First-principles data

Within r²SCAN, an O atom (bonded to 1 In, 1 Ga and 1 Zn at 1.80 to 2.12 Å) in a-InGaZnO4 (cooling rate 270 K/ps) (pristine, quenched model 2) (remark: such values missed their lab check; a learned potential made the glass) is found to have a ¹⁷O quadrupole coupling C_Q (eQV_zz/h) of 4.93 MHz and a η_Q of 0.67.